Computed values

- non-crystalline In-Ga oxide of metal composition In:Ga = 2:1, O atom (bonded to 2 In and 1 Ga; 2.98 Å from the defect) at an O vacancy holding one H (charge +1; as H on metal; the missing O was bonded to 1 In and 2 Ga; nearest metals Ga at 1.9 Å, Ga at 2.5 Å, In at 2.6 Å, In at 2.9 Å and Ga at 3.6 Å): r2SCAN (remark: such values missed their lab check; a learned potential made the glass) NQCC C_Q for ¹⁷O 4.14 MHz, electric field gradient asymmetry parameter 0.59
- a-InGaZnO (In:Ga:Zn = 2:1:3), O atom (bonded to 1 In and 3 Zn; 2.00 Å from the defect) at interstitial H (charge +1; as a hydroxyl; nearest metals In at 2.5 Å, Zn at 2.6 Å, In at 2.6 Å, Zn at 2.7 Å and Zn at 2.8 Å): LAK on r2SCAN geometries (remark: such values missed their lab check; a learned potential made the glass) NQCC C_Q for ¹⁷O 2.31 MHz
- amorphous Ga-Zn oxide (Ga:Zn = 5:1), O atom (bonded to 3 Ga; to 4 Ga without the defect; 2.30 Å from the defect) at an O vacancy holding one H (charge -1; as H on metal; the missing O was bonded to 2 Ga and 2 Zn; nearest metals Zn at 1.6 Å, Ga at 1.8 Å, Ga at 2.1 Å, Zn at 2.2 Å and Ga at 3.2 Å): r2SCAN (remark: such values missed their lab check; a learned potential made the glass; metals trap two of the electrons) NQCC C_Q for ¹⁷O 4.36 MHz, electric field gradient asymmetry parameter 0.62
- amorphous In-Ga oxide (In:Ga = 1:2), O atom (bonded to 3 Ga; 2.89 Å from the defect) at an O vacancy (charge 0; the missing O was bonded to 3 Ga; nearest metals Ga at 1.5 Å, In at 2.2 Å, Ga at 2.8 Å, Ga at 2.9 Å and Ga at 3.4 Å): LAK on r2SCAN geometries (remark: such values missed their lab check; a learned potential made the glass) NQCC C_Q for ¹⁷O 5.02 MHz
- non-crystalline In-Zn oxide of metal composition In:Zn = 1:2, O atom (bonded to 1 In and 4 Zn; to 1 In and 3 Zn without the defect; 3.97 Å from the defect) at an O vacancy (charge +2; the missing O was bonded to 2 In and 2 Zn; nearest metals Zn at 2.2 Å, Zn at 2.7 Å, In at 2.8 Å, In at 3.0 Å and Zn at 3.1 Å): r2SCAN (remark: such values missed their lab check; a learned potential made the glass) NQCC C_Q for ¹⁷O -1.37 MHz, electric field gradient asymmetry parameter 0.50
- non-crystalline In-Ga oxide of metal composition In:Ga = 3:1, O atom (bonded to 1 In and 2 Ga; 3.21 Å from the defect) at an O vacancy (charge 0; the missing O was bonded to 3 In; nearest metals In at 1.6 Å, In at 2.2 Å, In at 2.6 Å, In at 2.8 Å and Ga at 3.0 Å): LAK on r2SCAN geometries (remark: such values missed their lab check; a learned potential made the glass) NQCC C_Q for ¹⁷O 4.79 MHz
- In2O3 in the amorphous state, O atom (neighbours In at 2.13 Å (which has 5 O), In at 2.16 Å (5 O), In at 2.18 Å (6 O), In at 2.28 Å (5 O); 2.53 Å from the defect) at an O vacancy holding one H (charge +1; as H on metal; the missing O was bonded to 4 In; nearest metals In at 2.0 Å, In at 2.1 Å, In at 2.2 Å, In at 2.9 Å and In at 3.5 Å): r2SCAN (remark: such values missed their lab check; a learned potential made the glass; the sign means little, as η is near 1) NQCC C_Q for ¹⁷O -2.17 MHz, electric field gradient asymmetry parameter 0.91
- a-InGaZnO (In:Ga:Zn = 2:3:1), O atom (bonded to 1 In, 1 Ga and 2 Zn; 3.28 Å from the defect) at interstitial H (charge -1; as H on metal; nearest metals Zn at 1.6 Å, Zn at 1.8 Å, In at 2.6 Å, Ga at 3.1 Å and Ga at 3.4 Å): HSE06 on r2SCAN geometries (remark: such values missed their lab check; a learned potential made the glass; usually not the lowest form at this charge; includes a lasting rearrangement of the glass) NQCC C_Q for ¹⁷O 2.53 MHz
- a-InGaZnO (In:Ga:Zn = 1:2:1), O atom (bonded to 3 Ga; 2.41 Å from the defect) at interstitial H (charge -1; as H on metal; nearest metals Zn at 1.6 Å, Ga at 1.9 Å, Ga at 3.0 Å, Ga at 3.1 Å and Ga at 3.2 Å): LAK on r2SCAN geometries (remark: such values missed their lab check; a learned potential made the glass; usually not the lowest form at this charge) NQCC C_Q for ¹⁷O 4.89 MHz
- a-InGaZnO (In:Ga:Zn = 3:2:1), O atom (bonded to 3 Ga; 3.34 Å from the defect) at an O vacancy holding two H (charge +2; as one H on metal and a hydroxyl; the missing O was bonded to 2 In and 1 Ga; nearest metals In at 2.0 Å, In at 2.1 Å, Ga at 2.8 Å, Ga at 3.0 Å and Ga at 3.4 Å): r2SCAN (remark: such values missed their lab check; a learned potential made the glass) NQCC C_Q for ¹⁷O 5.19 MHz, electric field gradient asymmetry parameter 0.41
- melt-quenched amorphous InGaZnO4 (quench rate 3 K/ps), O atom (bonded to 2 In, 1 Ga and 1 Zn at 1.97 to 2.12 Å), defect-free, quenched sample 6: HSE06 on r2SCAN geometries (remark: such values missed their lab check; a learned potential made the glass) NQCC C_Q for ¹⁷O -1.97 MHz
- amorphous In-Ga oxide (In:Ga = 1:5), O atom (bonded to 3 Ga; 3.54 Å from the defect) at an O vacancy (charge +2; the missing O was bonded to 1 In and 2 Ga; nearest metals Ga at 1.7 Å, Ga at 2.3 Å, In at 2.5 Å, Ga at 3.0 Å and Ga at 3.2 Å): HSE06 on r2SCAN geometries (remark: such values missed their lab check; a learned potential made the glass) NQCC C_Q for ¹⁷O 5.33 MHz
- amorphous In-Ga-Zn oxide (In:Ga:Zn = 1:4:1), O atom (bonded to 2 Ga and 1 Zn at 1.82 to 2.08 Å), defect-free, quenched sample 7: HSE06 on r2SCAN geometries (remark: such values missed their lab check; a learned potential made the glass) NQCC C_Q for ¹⁷O 4.87 MHz
- non-crystalline Ga-Zn oxide of metal composition Ga:Zn = 2:1, O atom (bonded to 3 Ga at 1.88 to 1.92 Å), defect-free, quenched sample 6: HSE06 on r2SCAN geometries (remark: such values missed their lab check; a learned potential made the glass) NQCC C_Q for ¹⁷O 6.33 MHz
- non-crystalline Ga-Zn oxide of metal composition Ga:Zn = 1:1, O atom (bonded to 2 Ga and 1 Zn at 1.85 to 2.07 Å), defect-free, quenched sample 3: r2SCAN (remark: such values missed their lab check; a learned potential made the glass) NQCC C_Q for ¹⁷O 4.69 MHz, electric field gradient asymmetry parameter 0.69
- a-InGaZnO (In:Ga:Zn = 10:1:1), O atom (bonded to 3 In and 1 Zn at 2.09 to 2.27 Å), defect-free, quenched sample 7: r2SCAN (remark: such values missed their lab check; a learned potential made the glass) NQCC C_Q for ¹⁷O -3.18 MHz, electric field gradient asymmetry parameter 0.55
- a-InGaZnO (In:Ga:Zn = 2:1:2), O atom (bonded to 1 Ga and 2 Zn at 1.80 to 1.95 Å), defect-free, quenched sample 6: HSE06 on r2SCAN geometries (remark: such values missed their lab check; a learned potential made the glass; the sign means little, as η is near 1) NQCC C_Q for ¹⁷O 3.87 MHz
- non-crystalline In-Zn oxide of metal composition In:Zn = 5:1, O atom (bonded to 4 In at 2.07 to 2.55 Å), defect-free, quenched sample 3: HSE06 on r2SCAN geometries (remark: such values missed their lab check; a learned potential made the glass) NQCC C_Q for ¹⁷O 3.75 MHz
- Ga2O3 in the amorphous state, O atom (bonded to 3 Ga at 1.85 to 1.95 Å) (the 3rd highest in coupling of 3 such), defect-free, quenched sample 6: r2SCAN (remark: such values missed their lab check; a learned potential made the glass) NQCC C_Q for ¹⁷O 2.26 MHz, electric field gradient asymmetry parameter 0.39
- a-InGaZnO (In:Ga:Zn = 1:3:6), O atom (bonded to 1 Ga and 2 Zn at 1.90 to 2.01 Å), defect-free, quenched sample 6: r2SCAN (remark: such values missed their lab check; a learned potential made the glass) NQCC C_Q for ¹⁷O 5.01 MHz, electric field gradient asymmetry parameter 0.61
- non-crystalline Ga-Zn oxide of metal composition Ga:Zn = 1:5, O atom (bonded to 1 Ga and 3 Zn at 1.86 to 2.09 Å), defect-free, quenched sample 4: HSE06 on r2SCAN geometries (remark: such values missed their lab check; a learned potential made the glass) NQCC C_Q for ¹⁷O -0.96 MHz
- a-InGaZnO (In:Ga:Zn = 5:1:6), O atom (bonded to 2 In and 2 Zn at 2.00 to 2.40 Å), defect-free, quenched sample 6: HSE06 on r2SCAN geometries (remark: such values missed their lab check; a learned potential made the glass) NQCC C_Q for ¹⁷O -1.35 MHz
- a-InGaZnO (In:Ga:Zn = 1:3:2), O atom (bonded to 2 Ga and 1 Zn; 3.87 Å from the defect) at an O vacancy (charge 0; the missing O was bonded to 2 Ga and 1 Zn; nearest metals Ga at 1.5 Å, Ga at 1.6 Å, Zn at 1.9 Å, Ga at 3.5 Å and Zn at 3.5 Å): r2SCAN (remark: such values missed their lab check; a learned potential made the glass) NQCC C_Q for ¹⁷O 5.70 MHz, electric field gradient asymmetry parameter 0.52
- amorphous Ga-Zn oxide (Ga:Zn = 1:2), O atom (neighbours Ga at 1.83 Å (which has 4 O), Ga at 1.89 Å (3 O), Zn at 1.98 Å (4 O); 2.81 Å from the defect) at interstitial H (charge -1; as H on metal; nearest metals Ga at 1.6 Å, Zn at 2.9 Å, Zn at 3.1 Å, Ga at 3.2 Å and Zn at 3.4 Å): r2SCAN (remark: such values missed their lab check; a learned potential made the glass; usually not the lowest form at this charge) NQCC C_Q for ¹⁷O 5.91 MHz, electric field gradient asymmetry parameter 0.53